First-principles data

GGA-PBEsol gives the band of the O-H stretch of OH bonded to Si (one mode per cell) at the reacting site before the step O-SiMe3* + ZnEt2 → O-ZnEt* + SiMe3Et (earlier: SiMe3(NMe2) binds at O-H and loses NMe2 as HNMe2) on (101) surface of α-cristobalite SiO<sub>2</sub> with 4.9 Q³ silanols/nm² (lateral cell size 1.6 nm²) (remark: not checked against measurements; rough, from few k-points) an infrared band strength per cell, summed over the two in-plane axes of 250 km/mol.